Compound & Space group & Case & Theory & Remark & Result \\
\hline
Ge(110), with one H on each top Ge atom, after adsorbing 8.8 O per nm² & - & reaction 1/2 O2(g) → O(surface), 1.36 nm² cell & HSE06//r2SCAN+rVV10 & r2SCAN+rVV10 missed its lab check on metals & mean reaction energy between zero coverage and this coverage -2.63 eV; mean reaction energy between 4.4 nm⁻² and this coverage -2.61 eV \\
added Ta atom in a-Ta$_{39}$Al$_{14}$N$_{47}$ & - & relaxed from the largest voids, mean over sites & r²SCAN & this method missed its lab check; a learned potential made the glass; single hops understate the barrier to diffusion & smallest single-jump activation barrier 1.85 eV; solution energy at the easiest hop's saddle against bulk Ta 3.19 eV \\
a-Ga-Zn-O (cation ratio Ga:Zn = 2:1) & - & O atom (bonded to 2 Ga and 1 Zn at 1.84 to 2.03 Å), defect-free, quenched sample 8 & r²SCAN & such values missed their lab check; a learned potential made the glass & ¹⁷O C_Q 5.42 MHz; asymmetry η$_Q$ of the quadrupole coupling tensor 0.75 \\
monoclinic ZrO$_2$ & - & vanadium at the Zr position, charge -2, spin 3/2, about C1 symmetry, nucleus: Zr with 7 O at 2.03 to 2.28 Å, 3.14 Å from the atom with the most spin & DD-PBE0 on HSE06 geometries & not checked against measurements & quadrupole interaction constant eQV_zz/h for zirconium-91 -24.4 MHz \\
gaseous Rh(NH2)(OAc)2 & - & name: bis(acetato)(amido)rhodium & binary-encounter-Bethe (BEB) theory on G0W0 levels//ωB97X-D3(BJ) & not checked against measurements & total electron-impact ionization cross section Q$_{ion}$(10 eV) 0.226 Å²; total electron-impact ionization cross section Q$_{ion}$(12 eV) 1.14 Å²; total electron-impact ionization cross section Q$_{ion}$(15 eV) 3.40 Å²; total electron-impact ionization cross section Q$_{ion}$(20 eV) 8.44 Å²; total electron-impact ionization cross section Q$_{ion}$(30 eV) 16.1 Å²; total electron-impact ionization cross section Q$_{ion}$(50 eV) 23.0 Å² \\
Si$_{0.5}$Ge$_{0.5}$ grown pseudomorphically on Si(001) & - & Si atom (bonded to 2 Si at 2.37 to 2.50 Å and 1 Ge at 2.42 Å; 2.0 Å from the defect's centre; 2.1 Å into the Si0.5Ge0.5 from the interface) at a Ge vacancy (charge -1; spin moment 1 μB; 3.5 Å into the Si0.5Ge0.5 from the interface) in a stack & PBEsol ΔSCF on HSE06 geometries & atoms' shifts narrowly missed their lab check; one small model of the interface; the mean of any spin-split line; includes a move of the unpaired electrons, which photoemission may not show; the frozen core made Si's shifts 12% too large in test molecules & Si 2p BE shift vs. the same atom without the defect -0.17 eV \\
clean (10$\bar{1}$0) facet of GaN & - & ordered monolayer of the phosphonic acid C6H2F5O3P (R-PO(OH)2 → RPO3H* + H*, R = pentafluorophenyl, H* on a surface anion) & BEEF-vdW on rev-vdW-DF2 geometries & this kind of calculation missed its lab check; at one density or more, protons moved, so the layer isn't quite the equation's product & energetically most favorable coverage on a per-molecule basis (out of 2.43, 3.04 and 4.06) 3.04 molecules/nm² \\
MgO & Fm-3m & C on O's site, net spin 1 μB at charge -1 and 0 μB at charge -2 & HSE & - & (-/2-) defect level above the top of the valence band 4.86 eV; (-/2-) defect level below the bottom of the conduction band 1.68 eV \\
aqueous cleavage of the Si-O bond of Si(OH)3-OC2H5 (a cluster model of deposited SiO2) by water & - & 3 further explicit waters, in pure water, associative path & ωB97M-V/SMD//B3LYP-D4 & this method missed its lab check & electronic energy of the adduct (third intermediate) referenced to the infinitely separated reactants -9.7 kJ mol⁻¹; ΔE$_{elec}$ of TS4 (Si–O cleavage) vs. separated reactants -8.1 kJ mol⁻¹; ΔE$_{elec}$ of the product complex vs. separated reactants -43.3 kJ mol⁻¹ \\
Sb$_2$Te$_3$ & - & recoiling Te atom, tetradymite structure, bonded to 6 Sb, 140-atom cell at 0 K, at r2SCAN+rVV10's lattice, kicked about 3° off the line of one of its bonds, towards that neighbour, 3° from pointing at a bonded neighbour, 132° from the c axis, on a line that passes 0.2 Å from the Sb atom 3.2 Å ahead, one trajectory after a recoil of 9.09 eV & r2SCAN molecular dynamics & - & t(E$_{pot}$,max) 229.1 fs; recoil atom displacement at peak potential energy 0.57 Å; closest approach between any two antimony atoms in the cell 3.55 Å; minimum Sb–Te distance reached in the cell 2.14 Å; closest approach between any two tellurium atoms in the cell 2.36 Å \\
reaction Ni(tmeda)Cl* → Ni(tmeda)* + Cl* on Ni/Si-terminated NiSi(010) (axes b < a < c) & - & tmeda: tetramethylethylenediamine & harmonic transition-state theory on RPBE//rev-vdW-DF2 & may include a sideways shift of the top layer, which this method favours; only an estimate, as no saddle converged & log10 of the forward rate constant in s⁻¹ at 200 °C 11.8; log10 of the forward rate constant in s⁻¹ at 300 °C 11.9; log10 of the forward rate constant in s⁻¹ at 400 °C 12.0; log10(k$_{rev}$/s⁻¹) at 300 °C, per site at unit coverages 9.2 \\
regular Si–O bond near the SiO$_2$/Si$_{0.75}$Ge$_{0.25}$(001) interface, with the Si$_{0.75}$Ge$_{0.25}$ strained to Si & - & 0.8 Å into the amorphous SiO2 from interface 1, total charge 0, reaction: Si-O + H2O → Si-OH + H-O & r2SCAN + harmonic transition-state theory & one path at one site in one model; the bonds that change differ from those named; only H's modes are counted, with one too many at the saddle; no tunnelling; not checked against measurements & forward H/D kinetic isotope effect at 125 °C 2.0; forward H/D kinetic isotope effect at 400 °C 1.5; KIE (k$_H$/k$_D$) of the reverse reaction at 125 °C 1.8; KIE (k$_H$/k$_D$) of the reverse reaction at 400 °C 1.4 \\
amorphous In-Ga-Zn oxide (In:Ga:Zn = 2:1:2) & - & Ga atom (bonded to 4 O; 3.61 Å from the defect) at interstitial H (charge -1; as a hydroxyl; nearest metals In at 2.6 Å, In at 2.6 Å, Zn at 2.8 Å, In at 2.9 Å and Zn at 3.1 Å) & r²SCAN & such values missed their lab check; a learned potential made the glass; it may ionize in a larger cell; metals trap two of the electrons, and in HSE06 such forms are almost never as stable as charge +1 & ⁷¹Ga quadrupole coupling constant (C_Q) 29.6 MHz; asymmetry η$_Q$ of the quadrupole coupling tensor 0.49 \\
near-interface V_O–N defect in the m-HfO$_2$(001)/a-SiO$_2$ stack & - & 5.9 Å into the monoclinic HfO2 from interface 1 & HSE & one site in one model; a metastable level; this method missed its lab check & trap level E$_t$(+1/0) above E$_V$ of monoclinic HfO$_2$ 2.11 eV; trap level E$_t$(0/-1) above E$_V$ of monoclinic HfO$_2$ 2.10 eV \\
the reaction Ni(tmeda)Cl2* → Ni(CH3N(CH3)CH2CHN(CH3)CH3)Cl2* + H* on Ni(111) & - & tmeda: tetramethylethylenediamine & optB88-vdW//rev-vdW-DF2 & the same calculation in rev-vdW-DF2 missed its lab check; the barrier may be far too high, as the path may not begin at the reactant's lowest pose; it probably has a faster way to split; only an estimate, as no saddle converged & activation energy from the adsorbed reactant 1.62 eV; apparent activation energy relative to the gas-phase reactant -0.72 eV \\
monoclinic (P21/c) HfO2 with Ca on 3.12% of the cation sites, compensating vacancies on 1.56% of the O sites and uncompensated vacancies on 3.12% of the O sites & - & stress-free, one quasi-random Hf31CaO61 cell & r2SCAN+rVV10 & - & mean q$_B$(Ca) 1.48 e; mean q$_B$(Hf) 2.64 e; mean q$_B$(O) -1.37 e \\
a-Ga-Zn-O (cation ratio Ga:Zn = 1:1) & - & Ga atom (bonded to 4 O; 2.98 Å from the defect) at an O vacancy (charge +2; the missing O was bonded to 2 Ga and 1 Zn; nearest metals Ga at 3.0 Å, Zn at 3.0 Å, Ga at 3.0 Å, Ga at 3.0 Å and Ga at 3.7 Å) & LAK on r2SCAN geometries & such values missed their lab check; a learned potential made the glass; includes a lasting rearrangement of the glass & ⁷¹Ga quadrupole coupling constant (C_Q) 15.9 MHz \\
(V_O + H) near the interface of polar-oriented GaN with overlying SiO$_2$ & - & 1.4 Å into the amorphous SiO2 from interface 2, the N face, (000-1), of GaN against SiO2 & HISS & one site in one model; not checked against measurements & hydrogen binding energy (positive when bound, relative to the free atom) for a charge-conserving reaction at q = 0 0.86 eV \\
hydroxylated anatase TiO2(001), with 4.7 terminal OH per nm² & - & surface O atom (bonded to Ti, and to Ga of the adsorbate; accepting an H bond from O; 0.1 Å below the adsorbate-free surface's top heavy atom) beside the adsorbed product of the step O-H* + GaMe3 → O-GaMe2* + CH4, coverage 0.78 per nm² & r2SCAN+rVV10 & the real surface's full reconstruction is left out; the product may have lower forms & O–Ti bond length 1.75 Å; O–Ga bond length to the adsorbate 1.97 Å; length of the hydrogen bond accepted from oxygen, measured between H and the acceptor 1.57 Å \\
dimerized Si(100) (2×1) fully covered by OH/H pairs, one per dimer, with the OH groups in line along one side of the row & - & surface O atom (bonded to Si, and to Si of the adsorbate; level with the adsorbate-free surface's top heavy atom; one of 2 alike) beside the adsorbed product of the step O-H* + O-Si(SiCl3)Cl2* → (O)2Si(SiCl3)Cl* + HCl (earlier: Si2Cl6 binds at O-H and loses Cl as HCl; SiCl3 = trichlorosilyl), coverage 0.85 per nm² & HSE06 ΔSCF on r2SCAN+rVV10 geometries & its lab check passed, but had no case like this; the surface is metastable, as it has a lower form; the product may have lower forms & binding energy E$_b$ of the oxygen 1s level with respect to the vacuum level of the surface without adsorbates (calibrated to one measured line) 536.13 eV \\
HNMe2 adsorbed on bare rutile GeO2(110) & - & coverage 0.93 per nm², intact & rev-vdW-DF2//r2SCAN+rVV10 & depends on the slab's thickness & binding energy to the surface (negative if bound) -2.12 eV \\
gas-phase dissociative electron attachment e⁻ + Zn(dmp)2 → Zn(dmp) + dmp⁻ & - & dmp: 3-dimethylaminopropyl & PBE0-D3(BJ)//ωB97X-D3(BJ) & not checked against measurements & thermodynamic energy threshold E$_{thr}$ at 0 K 3.30 eV \\
Ru$_2$Al$_3$ & I4/mmm & free-standing 1.43 nm thick (001) film, 10 atomic layers, both faces Al-terminated and cut 1.26 Å above the next Ru layer, 300 K, current along [110] & PBEsol + non-self-consistent spin-orbit coupling on rescaled r2SCAN geometries & not checked against measurements & ballistic conductance normalised to width 8.92 G₀/nm; ballistic electrical conductance divided by cross-section area 0.484 ×10¹⁵ S/m²; conductance per unit cross section relative to bulk in the ballistic limit 0.949; fraction of bulk conductivity at the same constant scattering time 1.12 \\
reaction Co(iPr-dad)2* → Co(iPr-dad)* + iPr-dad* on Si-terminated CoSi2(111) precovered with 5.4 Cl per nm² & - & 1.49 nm² cell, iPr-dad: 1,4-diisopropyl-1,4-diazabutadiene & rev-vdW-DF2 & this method missed its lab check on clean surfaces' barriers; DFT didn't follow the whole path & activation energy from the adsorbed reactant 1.96 eV; apparent activation energy relative to the gas-phase reactant -0.11 eV \\
gas-phase dissociative electron attachment e⁻ + CrCp(CO)2(NO) → CrCp(CO)2⁻ + NO & - & - & B2GP-PLYP-D3(BJ)//ωB97X-D3(BJ) & not checked against measurements; the double hybrid and the other functionals disagree; a ground state's spin is unsure & thermodynamic energy threshold E$_{thr}$ at 0 K 3.60 eV \\
gaseous CClBrI & - & name: bromochloroiodomethyl radical & G0W0@ωB97X-D3(BJ)//ωB97X-D3(BJ) & not checked against measurements & electron binding energy of occupied level 1, numbered downward from the highest with degenerate levels taken together 8.3 eV; electron binding energy of occupied level 2, numbered downward from the highest with degenerate levels taken together 10.2 eV; electron binding energy of occupied level 3, numbered downward from the highest with degenerate levels taken together 10.7 eV; electron binding energy of occupied level 4, numbered downward from the highest with degenerate levels taken together 11.4 eV; electron binding energy of occupied level 5, numbered downward from the highest with degenerate levels taken together 11.9 eV; electron binding energy of occupied level 6, numbered downward from the highest with degenerate levels taken together 12.0 eV \\
4H-SiC & P63mc & Si on C's site next to Si on C's site, 4H polytype, charge 0, Cs symmetry, local vibrational mode: the 5th highest of 5, in a phonon gap & r²SCAN & - & mode kinetic energy fraction on the larger contributor of 2 nearby Si atoms 0.24; fraction of the mode's kinetic energy on a nearby Si atom (smaller contribution of 2 such atoms) 0.16; E$_{kin}$(atom)/E$_{kin}$(mode) for one Si at 2.15 Å from the defect Si 0.15; fraction of the mode's kinetic energy localized on the defect's Si atom 0.15; fraction of the mode's kinetic energy on one Si atom 2.14 Å from the defect Si (larger fraction of 2 such atoms) 0.07; mode KE fraction on a Si neighbor at 2.14 Å from the defect Si (lower value of 2 such neighbors) 0.06 \\
O vacancy in amorphous In–Ga–Zn–O with a cation ratio In:Ga:Zn of 10:1:1 & - & mean over sites & DD-PBE0 & a learned potential made the glass; not checked against measurements; leaves out sites that trap nothing, so probably too deep for the whole film; some of its traps are shallow in r2SCAN, and may ionise in a larger cell & (2+/0) defect level below the bottom of the conduction band -0.31 eV \\
Al$_3$Ti & I4/mmm & free-standing 1.83 nm thick (112) film, D022 structure, 8 atomic layers, 300 K, current along [1-10] & r²SCAN & not checked against measurements; magnetic here, unlike the bulk, perhaps spuriously; functionals differ widely on its moments & ballistic conductance normalised to width 7.21 G₀/nm; ballistic electrical conductance divided by cross-section area 0.306 ×10¹⁵ S/m²; conductance per unit cross section relative to bulk in the ballistic limit 0.619; fraction of bulk conductivity at the same constant scattering time 0.351; G↑/(G↑ + G↓) in the ballistic limit (↑ = majority spin) 49 % \\
excess nitrogen atom in a-Ru$_{80}$P$_{20}$ & - & in one cell, at the highest saddle of the easiest endless path, with nearby atoms Ru 1.92, Ru 1.92, Ru 1.99, Ru 2.31, Ru 2.45 Å away & r²SCAN & a learned potential made the glass & net Bader charge of the nitrogen atom -0.93 e; approximate partial molar volume of nitrogen (per atom) 7.1 Å³; displacement of the most displaced host atom (P) 0.29 Å \\
the gas-phase dissociative electron attachment e⁻ + WF2Cl4 → WFCl4⁻ + F & - & - & CCSD(T)//ωB97X-D3(BJ) & not checked against measurements; some of this molecule's thresholds have a large triples correction & thermodynamic energy threshold E$_{thr}$ at 0 K 0.60 eV \\
Si2H6 adsorbed on Si0.5Ge0.5(100), with OH on each dimer's Si and H on its Ge, on alternate sides of the row & - & coverage 0.82 per nm², intact & r2SCAN+rVV10 & one random arrangement of the alloy; at best metastable, as a reacted form is lower in r2SCAN+rVV10; some Bader basins are ill defined & q$_{ads}$ (Bader, net) 0.00 e \\